Calculated properties

Formula & Space group & System & Theory & E$_{rel}$ (reference: Imm2 ordering, 29% unlike pairs) [meV per atom] \\
\hline
orthorhombic Mg$_{2}$Zn$_{5}$O$_{7}$ & Imm2 & 48% unlike-species pairs, Imm2 ordering & DFT-PBEsol & -3.612 \\